First-principles data

Task: estimate the LAK on r²SCAN geometries result for an O atom (bonded to 3 In; to 3 In and 1 Zn without the defect; 1.77 Å from the defect) at an O vacancy (charge +2; the missing O was bonded to 3 In and 1 Zn; nearest metals Zn at 2.1 Å, In at 2.5 Å, In at 2.6 Å, In at 2.8 Å and Zn at 3.1 Å) in amorphous In-Ga-Zn-O (In:Ga:Zn = 5:1:3) (remark: such values missed their lab check; a learned potential made the glass; includes a lasting rearrangement of the glass).
Answer: ¹⁷O QCC (C_Q) 4.55 MHz

Task: estimate the PBE0-D3(BJ)//ωB97X-D3(BJ) result for the gas-phase dissociation Hf(OMe)3(OSiMe3) → Hf(OMe)3 + OSiMe3 (remark: not checked against measurements).
Answer: bond dissociation energy at 0 K 5.78 eV

Q: What does PBEsol give for a Sb adatom on bare InP(110) (unreacted with the surface) (remark: the same calculation in r2SCAN+rVV10 missed its lab check)?
A: The E_b = E_slab + E_atom − E_slab+atom is 2.25 eV.

Q: What does optB86b-vdW on r²SCAN geometries give for the point defect Sc_Nb in niobium nitride in #187 (rich limits set by the pure elements or spontaneous vacancies, ignoring other compounds) (remark: not checked against measurements)?
A: The heat of solution of bulk scandium at the Nb-rich limit is -0.24 eV and the heat of solution of bulk scandium at the N-rich limit is -2.91 eV.

Task: estimate the PBE0-D3(BJ)/SMD//B3LYP-D4 with no outer waters result for the aqueous equilibrium [Pd(SO4)(H2O)3] + SO4²⁻ ⇌ [Pd(SO4)2(H2O)2]²⁻ + H2O (ligand, in any protonation state: sulfate) (remark: the same calculation in ωB97M-V/SMD missed its lab check; the method's mean absolute error on like measurements is 10.0 log units).
Answer: log K for binding at 25 °C 10.4

Task: estimate the r2SCAN result for cadmium telluride in #216 (in uniaxial strain normal to (100), lateral lattice held).
Answer: stored elastic energy at 1.2% elongation 0.8 meV/atom, stored elastic energy at 3% elongation 5.0 meV/atom, stored elastic energy at 6% elongation 19.4 meV/atom, stored elastic energy at 9% elongation 42.7 meV/atom, stored elastic energy at 12% elongation 74.1 meV/atom and stored elastic energy at 15% elongation 112.8 meV/atom

Q: What does binary-encounter-Bethe (BEB) theory on G0W0 levels//ωB97X-D3(BJ) give for gaseous NiOBr (name: bromooxonickel) (remark: not checked against measurements)?
A: The electron-impact TICS at 12 eV is 0.316 Å², the electron-impact TICS at 15 eV is 1.52 Å², the electron-impact TICS at 20 eV is 3.47 Å², the electron-impact TICS at 30 eV is 6.00 Å², the electron-impact TICS at 50 eV is 8.17 Å² and the electron-impact TICS at 70 eV is 8.74 Å².

Q: What does HSE06 on r²SCAN geometries give for cubic SrTiO3 (Pm-3m) with F on 4.17% of the O sites (2.1×10²¹ cm⁻³) (periodic array of neutral dopants, at the undoped r2SCAN lattice, no spin-orbit coupling) (remark: not checked against measurements; forms that distort the whole host were lower)?
A: The carrier group velocity at the Fermi surface divided by that of the pristine host band, corrected for the array's zone folding is 0.93, the spectral weight of the band crossing E_F after unfolding is 95 %, the F character of the band at the Fermi surface is 0.1 % and the site-projected band weight at the Fermi surface (replaced atom, before doping) is 0.1 %.

Q: What does B3LYP-D4/C-PCM give for the acidic hydrolysis of the Si-Si bond of Si(SiH3)2F-SiH3 (Si cluster model) by H3O⁺(aq) (3 further explicit waters, etchant at 1 mol/L, associative path) (remark: this method missed its lab check; probably too high, as the hydronium must stay beside the bond)?
A: The G(top) − G(bottom) at 25 °C for the two points that set the ωB97M-V barrier is 183.8 kJ mol⁻¹.

Q: What does HSE06 give for the V_O–Ti_Hf pair in ferroelectric orthorhombic hafnium oxide (charge -1, spin 1/2, on the O site with 4 Hf at a mean 2.18 Å, about C1 symmetry, nucleus: Hf with 6 O at 2.04 to 2.21 Å, 3.35 Å from the atom with the most spin) (remark: the electron may be partly the host's own)?
A: The net spin within the atom's Voronoi cell is 0.016 electrons and the atomic d spin population ρ_d (PAW sphere) is 0.010 electrons.

Q: What does r²SCAN ΔSCF on r²SCAN+rVV10 geometries give for an O atom (in a molecule with no bond to the surface; bonded to C and Si; accepting an H bond from N; one of 3 alike) of intact adsorbed SiPh(OMe)3 on β-Si3N4(0001) with 6.0 NH2 and 6.0 NH per nm² (coverage 0.67 per nm²) (remark: not checked against measurements)?
A: The core-level O 1s binding-energy shift (relative to O bonded to C and Si in gaseous SiPh(OMe)3) is -0.75 eV, the initial-state part of the O 1s shift (relative to O bonded to C and Si in gaseous SiPh(OMe)3) is 0.24 eV and the final-state (screening) part of the O 1s shift (relative to O bonded to C and Si in gaseous SiPh(OMe)3) is -0.99 eV.

Task: estimate the r²SCAN+rVV10 result for the band of the bend of OH bonded to two Al and Hf (the lower in wavenumber of 2 such; 2 modes per cell) at the reacting site after the step O-H* + HfBr4 → O-HfBr3* + HBr on hydroxylated (0001) surface of α-Al2O3 at a bridging OH coverage of 15.3 nm⁻² (1.4 nm² cell) (remark: not checked against measurements; the product may have lower forms).
Answer: absolute IR intensity A per cell (E-field perpendicular to the surface) 8.2 km/mol

Q: What does harmonic transition-state theory on rev-vdW-DF2 give for the reaction Al(CH3CH(CH2)CH3)(acac)* → Al(CH3CH(CH2)CH3)* + acac* on Al-terminated NiAl(100) (acac: acetylacetonate) (remark: this method missed its lab check on barriers)?
A: The log10(k_f/s⁻¹) at 200 °C is 3.7, the log10(k_f/s⁻¹) at 300 °C is 5.4, the log10(k_f/s⁻¹) at 400 °C is 6.7 and the log10 of the reverse rate constant in s⁻¹ at 300 °C, per site at unit coverages is 5.3.

Q: What does r2SCAN give for the S_O–Na_Zn pair in wurtzite zinc oxide (charge +1) (remark: such values missed their lab check, which had only other elements)?
A: The initial-state Zn 2p core-level shift ΔE_B with respect to the perfect crystal for the atom at 3.2 Å from the defect centre is 0.68 eV, the initial-state Zn 2p core-level binding-energy shift relative to the perfect crystal (single atom 3.3 Å from the defect center, lower value of the 2 inequivalent sites at that distance) is 0.33 eV, the mean Zn 2p BE shift vs. defect-free bulk in the initial-state approximation (2 atoms 3.3 Å from the defect centre, higher-valued of 2 groups at this distance) is 0.90 eV, the initial-state Zn 2p core-level binding-energy shift relative to the perfect crystal (single atom 3.4 Å from the defect center, lower value of the 2 inequivalent sites at that distance) is 0.21 eV, the initial-state Zn 2p core-level shift (CLS, binding-energy scale) from pristine bulk for one atom in the shell 3.4 Å from the defect center, higher in value of the shell's 2 site classes is 1.41 eV and the initial-state Zn 2p core-level shift ΔE_B with respect to the perfect crystal for the atom at 3.6 Å from the defect centre is 0.38 eV.

Q: What does r²SCAN+rVV10 give for Pbca-phase ZrO2:La (La on 6.25% of cation sites) with compensating vacancies on 1.56% and further uncompensated vacancies on 3.12% of O sites (stress-free, one quasi-random Zr30La2O61 cell)?
A: The cell volume normalized per cation site is 34.10 Å^3.

Task: estimate the PBEsol on r²SCAN geometries result for Na diffusion by exchange with a vacancy in dinickel silicide in #62 (on Ni's site, paired with a vacancy of Ni, axes b < a < c) (remark: not checked against measurements).
Answer: solute–vacancy binding energy (positive = attractive) 0.32 eV

Task: estimate the RPBE on rescaled r²SCAN geometries result for P trapped at a vacancy of Ru in RuO2 in P42/mnm (P next to 6 O, including the vacancy's formation, P taken from P2 gas, removed Ru referred to the pure element) (remark: not checked against measurements; run without spin, though r2SCAN would give the crystal moments).
Answer: E_sol (no ZPE) -2.02 eV and ΔE_sol (with r2SCAN ZPE correction) -1.97 eV

Q: What does transition-state theory with Eckart tunneling on PBE0-D3(BJ)//ωB97X-D3(BJ) give for the gas-phase oxidative addition NbCp(CO)3 + CH3CH2I → Nb(C2H5)CpI(CO)3 (remark: the same calculation in ωB97M-V missed its lab check on rates; may be far slower at low pressure; backside and radical paths weren't searched)?
A: The log₁₀ of the second-order rate constant (cm³ molecule⁻¹ s⁻¹) in the infinite-pressure limit at 100 °C is -17.2, the log₁₀ of the second-order rate constant (cm³ molecule⁻¹ s⁻¹) in the infinite-pressure limit at 200 °C is -16.9, the log₁₀ of the second-order rate constant (cm³ molecule⁻¹ s⁻¹) in the infinite-pressure limit at 300 °C is -16.6 and the log₁₀ of the second-order rate constant (cm³ molecule⁻¹ s⁻¹) in the infinite-pressure limit at 400 °C is -16.4.

Q: What does rev-vdW-DF2 give for an ordered monolayer of the amine C8H19N (R-NH2 → RNH2*, R = octyl) on pristine (110) facet of Cu (3.72 molecules per nm², 1 per cell) (remark: not checked against measurements)?
A: The bare-substrate work function is 4.73 eV.

Task: estimate the r²SCAN+rVV10 + harmonic transition-state theory on rescaled r²SCAN geometries and vibrations result for P migration by the interstitial mechanism in MoSi2 in I4/mmm (on the way P takes a site of Si and pushes that atom out, in the slowest direction, within the (001) plane) (remark: not checked against measurements; most of the impurity would be trapped at vacancies, so a measured diffusivity would be lower).
Answer: log₁₀[D(100 °C)/(m² s⁻¹)] -26.3, log₁₀[D(400 °C)/(m² s⁻¹)] -17.6, log₁₀[D(800 °C)/(m² s⁻¹)] -13.5, apparent activation energy of the diffusion coefficient at 400 °C 1.46 eV and common logarithm of the diffusion frequency factor D₀ in m²/s at 400 °C -6.7

Task: estimate the LAK ΔSCF on r²SCAN geometries result for a Ga atom (with a share of the trapped electrons; neighbours O at 1.92, 2.01, 2.01 and 2.11 Å; nearest metal Ga at 2.46 Å; 3.34 Å from the defect) at interstitial H (charge -1; as a hydroxyl; nearest metals Ga at 2.5 Å, Ga at 2.6 Å, Ga at 3.1 Å, Ga at 3.1 Å and Ga at 3.2 Å) in Ga2O3 with an amorphous structure (remark: not checked against measurements; a learned potential made the glass; metals trap two of the electrons; includes a lasting rearrangement of the glass; without the cell's charged background, about 0.2 eV higher per unit of positive charge).
Answer: ΔE_B(Ga 2p) with respect to the pristine-film Ga average -1.03 eV

Task: estimate the HSE06-D3(BJ)//r²SCAN+rVV10 result for the etch reaction NiO(s) + 2 HCl(g) + 2 PMe3(g) → NiCl2(PMe3)2(g) + H2O(g) of solid NiO in Fm-3m (remark: only r2SCAN+rVV10 has a lab check's verdict; another spin state is close in energy).
Answer: overall reaction energy, normalised to the number of atoms removed -2.09 eV

Q: What does r²SCAN on HSE06 geometries give for the B_C–Al_Si pair in 3C-silicon carbide in #216 (3C polytype, charge -1, spin 1/2, about C3v symmetry, nucleus: C with 4 Si at 1.87 to 1.91 Å, 2.98 Å from the atom with the most spin, mean of 3 alike) (remark: in a test radical the isotropic part was over 25% off the all-electron value)?
A: The ¹³C isotropic hyperfine parameter a_iso is 21.3 MHz and the axial component b of the carbon-13 hyperfine tensor (A∥ = a + 2b) is 4.99 MHz.

Task: estimate the PBEsol on HSE06 geometries result for interstitial H (charge +1; 4.9 Å into the amorphous Al2O3 from the interface; nearest its centre are H at 0.0 Å, O at 1.0 Å and O at 1.4 Å) in a stack of amorphous HfO2 film on amorphous Al2O3 (remark: atoms' shifts narrowly missed their lab check; one small model of the interface).
Answer: initial-state O 1s binding energy shift due to the defect, for a single atom 1.0 Å from the defect centre 1.17 eV, initial-state O 1s binding energy shift due to the defect, for a single atom 1.4 Å from the defect centre 0.94 eV, initial-state Al 2p binding energy shift due to the defect, for a single atom 2.2 Å from the defect centre 0.51 eV, defect-induced chemical shift of the aluminum 2p binding energy (initial state, one atom, lower-valued of 2 environments at 2.4 Å from the defect centre) 0.46 eV, defect-induced Al 2p XPS binding energy shift in the initial-state approximation for the one atom of the higher-valued of 2 types located 2.4 Å from the center of the defect 0.91 eV and defect-induced chemical shift of the oxygen 1s binding energy (initial state, one atom, lower-valued of 2 environments at 2.6 Å from the defect centre) 0.34 eV

Q: What does r²SCAN + transition-state theory with a kT/h prefactor give for an O vacancy near where SiO2 meets the (11-20) face of 4H-SiC (5.0 Å into the amorphous SiO2 from interface 1, total charge 0, reaction: Si-Si + H2 → Si-H + H-Si) (remark: one path at one site in one model; not checked against measurements)?
A: The log₁₀ of the forward reaction rate (s⁻¹) including zero-point energy at 125 °C is -11.4, the log₁₀ of the forward reaction rate (s⁻¹) including zero-point energy at 400 °C is -1.3, the base-10 logarithm of the reverse rate constant (s⁻¹) including zero-point energy at 125 °C is -23.4 and the base-10 logarithm of the reverse rate constant (s⁻¹) including zero-point energy at 400 °C is -8.3.

Task: estimate the r²SCAN+rVV10 result for the band of the N-C stretch of CH2 bonded to N and Ru (mixed with the N-C stretch of CH3 bonded to N; one mode per cell) at the reacting site after the step NMe2* → MeN=CH2* + H* (earlier: NMe2 is adsorbed alone) on pristine Ru(0001) slab (1.0 nm² cell) (remark: such values missed their lab check in r2SCAN+rVV10; the product may have lower forms).
Answer: harmonic vibrational wavenumber ν̃ 928 cm⁻¹

Task: estimate the r²SCAN on rescaled PBEsol geometries result for a free-standing 0.49 nm thick (110) film of Ni in Fm-3m (4 atomic layers, 300 K, current along [001]) (remark: not checked against measurements).
Answer: width-normalised Sharvin conductance G_Sh/W 8.39 G₀/nm, ballistic conductance per unit area 1.32 ×10¹⁵ S/m², per-area ballistic conductance ratio (G/A)/(G/A)_bulk 0.786, fraction of bulk conductivity at the same constant scattering time 0.814 and ratio of majority-spin to total ballistic conductance 42 %

Task: estimate the rev-vdW-DF2 result for the reaction TiF4* → TiF3* + F* on Al-terminated γ-TiAl(110) precovered with 3.7 CH3CH(CH2)CH3 per nm² (1.37 nm² cell) (remark: this method missed its lab check on clean surfaces' barriers; the surface itself rearranges; may include a further rebuilding of the surface; any barrier to entering the layer is left out).
Answer: apparent activation barrier, referenced to the gas-phase reactant -0.95 eV

Q: What does r2SCAN give for the point defect C_i in Ga3AlP4 in #215 (an ordered alloy) (remark: the spin is unsure; a lower state may be missing)?
A: The on-site magnetic moment of C in the -1 charge state, integrated over the PAW sphere is 0.34 μ_B.

Q: What does r²SCAN molecular dynamics give for one impact of a neutral 50 eV Xe atom on bare Si(100), with buckled dimers (p(2×2)) (incident along the normal, aimed at a point 0.1 Å from the highest Si atom, on a line that passes 0.10 Å from Si at the top and 1.82 Å from Si 1.4 Å below the top, slab at 0 K, depths below the host's highest atom, negative above it) (remark: one trajectory, not a mean)?
A: The kinetic energy (KE) of the bombarding particle after 1.3 fs is 50.00 eV, the kinetic energy (KE) of the bombarding particle after 8.9 fs is 49.86 eV, the kinetic energy (KE) of the bombarding particle after 16.5 fs is 49.17 eV, the kinetic energy (KE) of the bombarding particle after 24.2 fs is 47.13 eV, the kinetic energy (KE) of the bombarding particle after 32.2 fs is 37.94 eV and the kinetic energy (KE) of the bombarding particle after 34 fs is 34.46 eV.

Task: estimate the RPBE on rescaled r²SCAN geometries result for a free-standing 1.46 nm thick (110) film of PtAl2 in Fm-3m (7 atomic layers, 300 K, current along [001]) (remark: not checked against measurements).
Answer: ballistic electrical conductance per unit width with a rigid -0.2 eV shift of the Fermi level 13.7 G₀/nm, ballistic electrical conductance per unit width with a rigid -0.1 eV shift of the Fermi level 13.5 G₀/nm, ballistic electrical conductance per unit width with a rigid +0.1 eV shift of the Fermi level 13.3 G₀/nm and ballistic electrical conductance per unit width with a rigid +0.2 eV shift of the Fermi level 13.2 G₀/nm

Q: What does PBEsol ΔSCF on r²SCAN+rVV10 geometries give for a Sb atom (in C4H9O2Sb; bonded to 2 O, and to O of the surface) of the adsorbed product of the step O-Sb(OEt)2* + H → O-Sb(OEt)(OCHMe)* + H2 (earlier: Sb(OEt)3 binds at O-H and loses OEt as EtOH) on OH-terminated α-cristobalite SiO2(101) bearing 4.9 single Si–OH groups per square nanometer (coverage 0.61 per nm²) (remark: not checked against measurements; the product may have lower forms; less sure, as electrons probably drifted into a level that the hole pulls down)?
A: The core-level Sb 3d5/2 binding-energy shift (relative to Sb bonded to 3 O in gaseous Sb(OEt)3) is 0.14 eV.